Computed values

1. tetragonal YbRu₂Ge₂ (ytterbium ruthenium germanide) (I4/mmm): LDA density of electronic states g(E) within roughly 0.2 eV on either side of the Fermi level 0.459 states/eV per atom
2. monoclinic Sc₅S₆ (scandium sulfide) (C2/m), (010) surface plane, film thickness 16.3 Å: PBEsol density of electronic states g(E) within roughly 0.2 eV on either side of the Fermi level 0.442 states/eV per atom
3. LaPtGe2 (Cmcm): HISS density of electronic states g(E) within roughly 0.2 eV on either side of the Fermi level 0.278 states/eV per atom
4. tetragonal Sc-Mo-Mn compound Sc₂MoMn (P4mm), (110) surface plane, film thickness 6.4 Å: HSE06 density of electronic states g(E) within roughly 0.2 eV on either side of the Fermi level 0.614 states/eV per atom